{"formula": "CH₂CCH(ads) → CHCCH(ads) + H(ads) on the Rh(211) surface", "xc": "rev-vdW-DF2", "C-H distance in the transition state (breaking bond) [Å]": 1.59, "magnitude of the transition state's imaginary frequency (rigid slab) [cm-1]": 823, "net Bader charge on the adsorbate in the transition state [e]": -0.47, "zero-point correction to the forward barrier [eV]": -0.15}
{"formula": "the reaction CH3OH* → CH2OH* + H* on Ir(111) precovered with 3.9 F per nm²", "case": "1.03 nm² cell", "xc": "rev-vdW-DF2", "C-H distance in the transition state (breaking bond) [Å]": 1.47, "magnitude of the transition state's imaginary frequency (rigid slab) [cm-1]": 723, "net Bader charge on the adsorbate in the transition state [e]": 0.26, "zero-point correction to the forward barrier [eV]": -0.14}
{"formula": "the reaction (EtCp)* → cyclo[C(CHCH3)CHCHCHCH]* + H* on Ru(10-11)", "xc": "rev-vdW-DF2", "C-H distance in the transition state (breaking bond) [Å]": 1.44, "magnitude of the transition state's imaginary frequency (rigid slab) [cm-1]": 672, "net Bader charge on the adsorbate in the transition state [e]": -0.56, "zero-point correction to the forward barrier [eV]": -0.11}
{"formula": "*CH₂CHCH(CH₂)O + *O → *CH₂CH(O)CHCH + *OH on Mo(110)", "xc": "rev-vdW-DF2", "C-H distance in the transition state (breaking bond) [Å]": 1.57, "H-O distance in the transition state (forming bond) [Å]": 1.24, "magnitude of the transition state's imaginary frequency (rigid slab) [cm-1]": 1485, "net Bader charge on the adsorbate in the transition state [e]": -2.77, "zero-point correction to the forward barrier [eV]": -0.18}